Formula  Space group  System  Method  Surface energy per unit area [J/m2]
Mg2Hg(100) surface  Pnma, orthorhombic  9.2 Å film  LDA  1.05